Relaxed structures from a DFT study of Bi on As's site at the Ga core of the Frank partial of vacancy type in GaAs (F-43m)

They can include metastable forms and reference structures, such as a clean host or a free molecule. Learned potentials proposed many of the starting structures, and made any amorphous part.

The defect in the dipole's cell (As307BiGa308), relaxed in r2SCAN:
616
Lattice="21.3215 -21.2769 -1.8854 20.0624 21.2769 1.9412 0 0 16.0337" pbc="T T T"
As 23.97 -11.877 0.049
Ga 26.291 -11.044 0.027
As 26.299 -8.586 0.031
Ga 28.556 -7.635 -0.009
As 33.07 -7.46 0.036
Ga 7.865 -6.639 0.044
As 28.536 -5.231 0.003
Ga 24.014 -4.546 0.038
As 7.915 -4.17 0.032
Ga 30.578 -3.89 0.002
Ga 10.278 -3.618 -0.031
Ga 3.352 -2.955 0.031
As 24.062 -2.108 0.019
As 3.495 -0.471 0.043
As 37.71 -0.355 0.048
As 19.104 -18.343 0.091
Ga 21.491 -17.58 0.093
As 21.582 -15.118 0.072
Ga 23.94 -14.34 0.059
Ga 16.944 -14.103 0.077
As 17 -11.637 0.07
Ga 19.346 -10.95 0.064
Ga 12.429 -10.402 0.077
As 19.38 -8.5 0.062
As 12.446 -7.948 0.089
Ga 21.702 -7.756 0.052
Ga 14.815 -7.39 0.059
Ga 35.273 -6.265 0.051
As 21.711 -5.31 0.052
As 14.848 -4.959 0.061
Ga 17.194 -4.329 0.066
As 35.281 -3.738 0.05
Ga 37.638 -2.852 0.055
As 17.244 -1.911 0.089
Ga 19.556 -1.172 0.067
Ga 12.702 -0.597 0.095
Ga 14.956 2.114 0.217
As 12.601 1.734 0.87
Ga 9.473 7.562 1.786
As 7.359 6.18 1.938
As 14.093 7.649 1.924
As 9.535 10.02 1.875
As 16.307 11.024 1.95
Ga 11.686 11.328 1.914
Ga 27.459 -14.292 2.035
As 27.475 -11.791 2.04
Ga 29.69 -10.628 2.015
As 29.763 -8.164 2.031
Ga 25.144 -7.786 2.039
Ga 31.888 -6.776 2.039
As 25.142 -5.341 2.041
Ga 27.416 -4.485 2.023
As 31.877 -4.259 2.04
As 4.504 -3.833 2.032
Ga 6.893 -3.166 2.034
Ga 34.051 -2.94 2.047
Bi 27.813 -1.854 2.029
Ga 22.991 -1.241 2.047
As 7.171 -0.653 2.023
As 34.073 -0.311 2.04
Ga 4.812 0.317 2.021
Ga 31.879 0.974 2.03
As 22.984 1.183 2.044
Ga 25.293 1.948 2.032
As 4.968 2.818 2.01
As 32.151 3.466 2.021
Ga 7.375 3.605 2.018
Ga 34.536 4.028 2.023
As 25.301 4.358 2.022
As 18.538 4.523 2.043
Ga 27.647 4.925 2.02
Ga 20.825 5.305 2.026
As 34.649 6.516 2.013
As 27.724 7.36 2.005
As 20.845 7.744 1.993
Ga 30.102 7.865 2.007
Ga 23.158 8.485 1.997
Ga 16.337 8.582 1.963
As 30.123 10.322 1.999
As 23.186 10.928 1.982
Ga 25.526 11.607 1.989
Ga 18.611 11.866 1.964
As 25.562 14.054 1.978
As 18.636 14.322 1.955
Ga 20.975 15.106 1.966
As 21.044 17.565 1.959
As 22.679 -18.407 2.102
Ga 17.935 -17.491 2.094
As 25.118 -15.149 2.067
As 18.06 -15.013 2.081
Ga 20.421 -14.281 2.077
As 20.476 -11.819 2.068
As 13.547 -11.334 2.071
Ga 22.812 -11.054 2.056
Ga 15.899 -10.716 2.073
As 22.836 -8.599 2.053
As 15.924 -8.266 2.074
As 8.959 -7.565 2.055
Ga 18.271 -7.623 2.067
Ga 11.308 -6.963 2.064
As 18.297 -5.186 2.071
As 11.325 -4.48 2.07
Ga 20.611 -4.454 2.059
Ga 13.734 -4.116 2.066
As 20.686 -2.017 2.061
As 13.706 -1.721 2.075
Ga 16.082 -1.078 2.081
Ga 38.95 0.454 2.051
As 16.257 1.313 2.092
Ga 18.523 2.094 2.061
Ga 13.995 5.256 2.127
As 11.572 4.739 2.538
As 12.745 1.495 3.385
As 10.85 6.876 3.662
Ga 12.897 8.272 3.905
As 12.893 10.704 3.923
As 15.148 14.247 3.943
As 17.502 17.598 3.948
As 19.968 20.877 3.949
Ga 26.278 -11.043 4.046
As 26.29 -8.584 4.047
As 12.449 -7.935 4.045
Ga 28.532 -7.601 4.043
As 33.076 -7.473 4.037
As 35.281 -3.739 4.048
Ga 3.353 -2.958 4.028
As 3.5 -0.475 4
Ga 1.161 0.397 3.996
Ga 35.359 0.515 4.041
Ga 15.041 2.108 4.027
As 8.554 2.611 4.046
As 35.614 3.048 4.033
Ga 3.748 3.651 3.996
As 28.735 4.117 4.047
As 21.914 4.455 4.037
Ga 31.123 4.479 4.039
Ga 24.22 5.198 4.041
Ga 17.431 5.346 4.045
As 31.21 6.938 4.017
Ga 33.574 7.482 4.019
As 24.271 7.627 4
As 17.438 7.779 3.986
Ga 26.611 8.278 3.987
Ga 19.734 8.588 3.997
As 26.641 10.712 3.986
As 19.747 11.036 3.975
Ga 29.015 11.252 4
Ga 15.13 11.769 3.952
Ga 22.073 11.8 3.983
As 22.119 14.256 3.972
Ga 24.472 14.971 3.983
Ga 17.465 15.129 3.956
Ga 19.87 18.4 3.957
As 19.106 -18.344 4.102
Ga 21.493 -17.584 4.107
As 21.58 -15.12 4.085
Ga 23.937 -14.344 4.075
Ga 16.947 -14.103 4.083
As 23.963 -11.879 4.063
As 17.003 -11.639 4.075
Ga 19.349 -10.95 4.072
Ga 12.437 -10.389 4.06
As 19.382 -8.5 4.07
Ga 21.705 -7.757 4.06
Ga 14.814 -7.369 4.084
Ga 7.858 -6.634 4.058
Ga 35.275 -6.267 4.057
As 21.714 -5.311 4.061
As 28.522 -5.207 4.053
As 14.84 -4.933 4.093
Ga 24.017 -4.548 4.051
Ga 17.191 -4.326 4.076
As 7.9 -4.162 4.063
Ga 30.577 -3.888 4.074
Ga 37.638 -2.851 4.062
As 24.063 -2.11 4.074
As 17.244 -1.907 4.066
Ga 19.556 -1.166 4.056
Ga 12.708 -0.789 4.134
As 37.709 -0.354 4.054
Ga 8.246 0.111 4.148
As 30.561 0.525 4.071
As 26.38 1.187 4.078
As 19.56 1.265 4.092
Ga 21.859 2.022 4.053
As 15.171 4.501 4.087
Ga 10.268 -3.642 4.176
Ga 29.645 -1.684 4.218
Ga 26.29 -1.183 4.189
Ga 11.028 3.086 4.252
As 10.351 -1.223 4.815
Ga 28.612 1.829 4.815
Ga 9.56 7.32 5.787
As 9.601 9.868 5.831
As 7.348 6.143 5.901
As 13.994 7.519 5.938
Ga 11.687 11.306 5.922
Ga 27.494 -14.317 6.048
As 27.49 -11.811 6.037
Ga 29.723 -10.687 5.963
As 29.789 -8.214 6.015
Ga 31.909 -6.813 6.049
Ga 27.414 -4.388 6.046
As 4.469 -3.848 6.041
Ga 4.665 0.338 6.03
As 4.951 2.82 5.999
As 32.161 3.437 6.041
Ga 7.375 3.597 6.018
Ga 34.534 4.032 6.038
As 25.335 4.372 6.041
Ga 27.671 5.068 6.027
Ga 20.807 5.296 6.042
As 34.652 6.518 6.027
As 27.71 7.465 6.013
As 20.856 7.738 5.998
Ga 30.106 7.889 6.015
Ga 16.248 8.514 5.979
Ga 23.167 8.487 6.002
As 30.132 10.341 6.007
As 23.187 10.928 5.988
As 16.282 10.977 5.961
Ga 25.532 11.589 5.996
Ga 18.59 11.844 5.974
As 25.561 14.041 5.99
As 18.626 14.307 5.963
Ga 20.968 15.098 5.971
As 21.042 17.56 5.962
As 22.691 -18.406 6.114
Ga 17.937 -17.488 6.103
As 25.136 -15.151 6.076
As 18.061 -15.008 6.09
Ga 20.421 -14.276 6.086
As 20.479 -11.812 6.077
As 13.538 -11.311 6.078
Ga 22.813 -11.043 6.067
Ga 15.899 -10.727 6.079
As 22.843 -8.584 6.064
As 15.926 -8.283 6.076
Ga 25.153 -7.766 6.051
As 8.973 -7.569 6.061
Ga 18.269 -7.628 6.075
Ga 11.358 -7.09 6.077
As 25.154 -5.313 6.056
As 18.292 -5.193 6.077
As 11.41 -4.663 6.083
Ga 20.604 -4.46 6.066
As 31.919 -4.308 6.064
Ga 13.746 -4.012 6.1
Ga 6.835 -3.166 6.064
Ga 34.079 -2.959 6.06
As 20.64 -2.025 6.077
As 27.737 -1.952 6.08
As 13.855 -1.568 6.142
Ga 22.943 -1.255 6.071
Ga 16.203 -1.035 6.087
As 6.923 -0.637 6.084
As 34.13 -0.336 6.055
Ga 38.96 0.452 6.06
Ga 31.957 0.907 6.057
As 22.939 1.174 6.057
As 16.056 1.367 6.133
Ga 25.209 1.952 6.061
Ga 18.386 2.11 6.079
As 18.508 4.536 6.069
Ga 13.897 5.07 6.072
As 12.109 3.425 6.385
As 10.38 -1.187 7.34
Ga 28.615 1.836 7.286
As 10.706 6.854 7.843
Ga 12.83 8.195 7.935
As 12.875 10.657 7.933
Ga 26.291 -11.044 8.045
As 26.297 -8.585 8.049
Ga 28.548 -7.624 8.025
As 28.522 -5.214 8.037
As 7.915 -4.169 8.048
Ga 30.566 -3.889 8.047
Ga 10.278 -3.617 7.985
Ga 3.353 -2.955 8.047
Ga 8.332 0.207 7.963
Ga 1.161 0.398 8.035
As 30.537 0.505 8.042
As 26.397 1.166 8.04
As 8.585 2.818 8.045
As 35.62 3.046 8.04
Ga 3.768 3.651 8.005
As 28.736 4.133 8.015
As 21.918 4.457 8.042
Ga 31.125 4.495 8.025
Ga 24.217 5.213 8.024
As 31.21 6.951 8.021
Ga 33.572 7.501 8.025
As 24.265 7.639 8.017
As 17.446 7.779 7.98
Ga 26.608 8.281 8.033
Ga 19.739 8.586 7.991
As 26.638 10.713 8.012
As 19.748 11.033 7.979
Ga 29.01 11.253 8.009
Ga 15.11 11.753 7.956
Ga 22.071 11.798 7.988
As 15.143 14.24 7.951
As 22.11 14.251 7.979
Ga 24.46 14.96 7.987
Ga 17.463 15.127 7.963
As 17.505 17.599 7.955
Ga 19.878 18.403 7.965
As 19.994 20.88 7.956
As 19.108 -18.342 8.108
Ga 21.494 -17.579 8.11
As 21.584 -15.116 8.089
Ga 23.941 -14.338 8.077
Ga 16.947 -14.098 8.094
As 23.971 -11.875 8.067
As 17.003 -11.634 8.087
Ga 19.349 -10.947 8.081
Ga 12.43 -10.399 8.094
As 19.382 -8.497 8.079
As 12.446 -7.945 8.106
Ga 21.705 -7.752 8.069
As 33.084 -7.477 8.058
Ga 14.815 -7.389 8.076
Ga 7.865 -6.637 8.06
Ga 35.28 -6.268 8.07
As 21.712 -5.306 8.07
As 14.848 -4.959 8.078
Ga 24.012 -4.541 8.059
Ga 17.193 -4.328 8.084
As 35.289 -3.74 8.071
Ga 37.644 -2.852 8.074
As 24.103 -2.105 8.058
As 17.237 -1.91 8.109
Ga 29.553 -1.699 8.082
Ga 19.546 -1.169 8.092
Ga 26.366 -1.215 8.063
Ga 12.7 -0.597 8.11
As 3.497 -0.471 8.059
As 37.715 -0.355 8.067
Ga 35.366 0.513 8.063
As 19.562 1.261 8.055
Ga 21.857 2.023 8.058
As 15.112 4.516 8.115
Ga 17.386 5.35 8.077
Ga 14.954 2.114 8.232
Ga 10.731 4.348 8.16
As 12.599 1.734 8.886
Ga 9.475 7.554 9.806
As 14.094 7.647 9.938
As 9.54 10.01 9.896
Ga 11.692 11.314 9.934
Ga 29.691 -10.635 10.031
As 29.768 -8.171 10.047
Ga 27.419 -4.396 10.041
As 4.505 -3.833 10.049
As 27.734 -1.96 10.045
As 7.172 -0.653 10.04
Ga 4.812 0.317 10.038
Ga 31.876 0.999 10.047
Ga 25.291 1.966 10.049
As 4.968 2.817 10.027
As 32.159 3.483 10.038
Ga 7.375 3.603 10.035
Ga 34.544 4.035 10.04
As 25.297 4.373 10.039
Ga 27.644 4.937 10.037
Ga 20.819 5.31 10.042
As 7.359 6.177 9.956
As 34.653 6.522 10.029
As 27.723 7.37 10.022
As 20.842 7.749 10.009
Ga 30.101 7.876 10.024
Ga 23.153 8.497 10.013
Ga 16.337 8.581 9.979
As 30.123 10.33 10.016
As 23.184 10.936 9.999
As 16.308 11.023 9.965
Ga 25.526 11.61 10.005
Ga 18.612 11.866 9.98
As 25.562 14.057 9.994
As 18.638 14.322 9.971
Ga 20.977 15.106 9.982
As 21.045 17.565 9.975
As 22.68 -18.407 10.12
Ga 17.939 -17.489 10.11
As 25.118 -15.149 10.084
As 18.064 -15.01 10.097
Ga 20.425 -14.276 10.094
Ga 27.46 -14.295 10.052
As 20.481 -11.813 10.084
As 27.475 -11.793 10.056
As 13.548 -11.331 10.087
Ga 22.818 -11.044 10.073
Ga 15.901 -10.713 10.09
As 22.845 -8.586 10.07
As 15.925 -8.264 10.091
Ga 25.156 -7.768 10.056
As 8.958 -7.563 10.072
Ga 18.272 -7.621 10.084
Ga 11.308 -6.962 10.081
Ga 31.899 -6.794 10.056
As 25.156 -5.316 10.058
As 18.297 -5.185 10.088
As 11.323 -4.479 10.087
Ga 20.61 -4.451 10.076
As 31.894 -4.281 10.056
Ga 13.732 -4.116 10.083
Ga 6.894 -3.166 10.051
Ga 34.059 -2.937 10.064
As 20.686 -2.014 10.078
As 13.699 -1.722 10.091
Ga 22.992 -1.244 10.064
Ga 16.073 -1.076 10.098
As 34.068 -0.304 10.057
Ga 38.956 0.455 10.068
As 22.985 1.185 10.061
As 16.252 1.314 10.108
Ga 18.516 2.098 10.078
As 18.533 4.527 10.06
Ga 13.996 5.254 10.141
As 11.573 4.734 10.552
As 12.744 1.493 11.403
As 10.853 6.868 11.68
Ga 12.901 8.263 11.922
As 12.901 10.693 11.94
Ga 28.523 -7.591 12.042
As 33.089 -7.489 12.049
Ga 3.354 -2.959 12.046
Ga 29.551 -1.697 12.005
Ga 26.37 -1.22 12.034
As 3.502 -0.475 12.018
Ga 1.163 0.397 12.013
Ga 15.039 2.109 12.045
As 35.62 3.049 12.047
Ga 3.749 3.65 12.013
Ga 31.124 4.494 12.048
As 31.21 6.949 12.032
Ga 33.576 7.487 12.036
As 24.267 7.64 12.014
As 17.437 7.78 12.004
Ga 26.609 8.284 12.004
Ga 19.732 8.589 12.015
As 26.641 10.716 12.004
As 19.747 11.037 11.993
Ga 29.015 11.255 12.018
Ga 15.135 11.765 11.969
Ga 22.073 11.803 12.002
As 15.155 14.244 11.96
As 22.119 14.258 11.99
Ga 24.473 14.971 12.001
Ga 17.47 15.128 11.973
As 17.508 17.597 11.965
Ga 19.875 18.4 11.974
As 19.972 20.877 11.966
As 19.107 -18.343 12.119
Ga 21.493 -17.583 12.124
As 21.581 -15.119 12.102
Ga 23.937 -14.343 12.091
Ga 16.947 -14.102 12.099
As 23.963 -11.878 12.08
As 17.004 -11.637 12.092
Ga 26.278 -11.043 12.061
Ga 19.35 -10.948 12.089
Ga 12.437 -10.389 12.077
As 26.287 -8.583 12.063
As 19.384 -8.498 12.086
As 12.449 -7.935 12.062
Ga 21.707 -7.754 12.076
Ga 14.813 -7.37 12.101
Ga 7.857 -6.634 12.077
Ga 35.281 -6.27 12.072
As 21.715 -5.308 12.077
As 28.508 -5.191 12.053
As 14.838 -4.933 12.11
Ga 24.016 -4.542 12.064
Ga 17.189 -4.325 12.093
As 7.899 -4.162 12.08
Ga 30.564 -3.886 12.061
As 35.289 -3.74 12.061
Ga 37.643 -2.85 12.078
As 24.105 -2.107 12.067
As 17.236 -1.907 12.08
Ga 19.545 -1.163 12.065
As 37.714 -0.354 12.069
As 30.538 0.505 12.052
Ga 35.365 0.515 12.051
As 26.396 1.161 12.056
As 19.555 1.267 12.106
Ga 21.853 2.025 12.063
As 8.554 2.61 12.063
As 28.737 4.127 12.057
As 15.17 4.501 12.105
As 21.91 4.46 12.051
Ga 24.212 5.214 12.05
Ga 17.429 5.347 12.064
Ga 10.268 -3.642 12.194
Ga 12.706 -0.79 12.153
Ga 8.246 0.11 12.165
Ga 11.028 3.084 12.269
As 10.35 -1.224 12.835
Ga 28.614 1.834 12.804
Ga 9.562 7.312 13.802
As 9.605 9.858 13.844
As 7.348 6.14 13.917
Ga 11.692 11.293 13.937
Ga 29.723 -10.687 13.967
As 29.788 -8.214 14.008
Ga 31.908 -6.812 14.043
As 31.918 -4.307 14.044
As 27.737 -1.953 14.025
Ga 4.664 0.337 14.048
Ga 31.956 0.907 14.039
Ga 25.208 1.952 14.034
As 4.951 2.819 14.017
As 32.161 3.436 14.036
Ga 7.375 3.595 14.035
Ga 34.534 4.032 14.048
As 25.334 4.372 14.032
Ga 27.671 5.068 14.039
As 34.653 6.518 14.042
As 13.995 7.517 13.959
As 27.71 7.465 14.028
As 20.856 7.738 14.016
Ga 30.106 7.889 14.033
Ga 16.249 8.513 13.999
Ga 23.166 8.487 14.022
As 30.132 10.341 14.025
As 23.187 10.928 14.008
As 16.284 10.976 13.98
Ga 25.531 11.589 14.015
Ga 18.591 11.844 13.993
As 25.561 14.041 14.008
As 18.628 14.306 13.982
Ga 20.969 15.098 13.99
As 21.043 17.56 13.98
As 22.69 -18.406 14.132
Ga 17.933 -17.489 14.119
As 25.136 -15.151 14.092
As 18.059 -15.009 14.107
Ga 20.419 -14.276 14.103
Ga 27.493 -14.317 14.064
As 20.478 -11.813 14.094
As 27.49 -11.811 14.051
As 13.536 -11.314 14.094
Ga 22.813 -11.043 14.084
Ga 15.898 -10.729 14.096
As 22.843 -8.585 14.081
As 15.925 -8.285 14.093
Ga 25.153 -7.766 14.069
As 8.972 -7.572 14.078
Ga 18.269 -7.628 14.091
Ga 11.357 -7.091 14.094
As 25.154 -5.314 14.068
As 18.291 -5.194 14.093
As 11.41 -4.664 14.101
Ga 20.604 -4.46 14.081
Ga 27.414 -4.39 14.061
Ga 13.745 -4.013 14.118
As 4.468 -3.849 14.059
Ga 6.835 -3.167 14.082
Ga 34.079 -2.959 14.065
As 20.64 -2.025 14.074
Ga 22.944 -1.255 14.056
Ga 16.203 -1.034 14.105
As 6.923 -0.637 14.102
As 34.13 -0.336 14.06
Ga 38.96 0.453 14.076
As 22.939 1.174 14.06
Ga 18.386 2.11 14.096
As 18.507 4.536 14.087
Ga 13.898 5.069 14.092
Ga 20.807 5.296 14.059
As 13.854 -1.569 14.16
As 16.055 1.367 14.151
As 12.108 3.426 14.402
Ga 28.61 1.831 15.274
As 10.381 -1.188 15.36
Ga 29.646 -1.686 15.872
Ga 26.287 -1.177 15.908
As 10.706 6.854 15.861
Ga 8.332 0.206 15.981
As 30.558 0.526 16.023
As 26.379 1.192 16.018
Ga 3.768 3.65 16.022
As 28.734 4.124 16.025
Ga 31.124 4.48 16.034
Ga 24.225 5.197 16.034
As 31.21 6.94 16.035
Ga 33.57 7.497 16.041
As 24.268 7.627 16.031
As 17.447 7.778 15.999
Ga 12.83 8.195 15.954
Ga 19.74 8.585 16.01
As 12.875 10.657 15.954
As 26.638 10.708 16.03
As 19.749 11.032 15.998
Ga 29.01 11.25 16.027
Ga 15.11 11.754 15.974
Ga 22.072 11.796 16.008
As 15.143 14.24 15.969
As 22.11 14.25 15.998
Ga 24.459 14.96 16.005
Ga 17.463 15.127 15.981
As 17.504 17.599 15.973
Ga 19.877 18.403 15.982
As 19.994 20.88 15.973
Ga 1.159 0.398 16.052
Ga 35.36 0.513 16.074
As 19.567 1.259 16.069
Ga 21.863 2.019 16.068
As 8.585 2.818 16.063
As 35.615 3.046 16.054
As 15.113 4.516 16.135
As 21.922 4.453 16.056
Ga 17.387 5.348 16.096
Ga 26.609 8.275 16.051
Ga 10.732 4.348 16.18
